When La2OCl3 in C2/m, monoclinic is calculated with r2SCAN+rVV10, the mean atomic volume is 25.3 Å³ per atom.
We ran DFT-r2SCAN on intermetallic Fe2Co2Al7 in C2/m, monoclinic and found that its mean atomic volume is 13.2 Å³ per atom.
We ran r2SCAN+rVV10 on strontium protactinium scandium arsenide (Sr2PaScAs4) in P2/m, monoclinic and found that its mean atomic volume is 26.4 Å³ per atom.
When CuMnSb2Se5 in Cmc21, orthorhombic is calculated with r2SCAN+rVV10, the mean atomic volume is 23.9 Å³ per atom.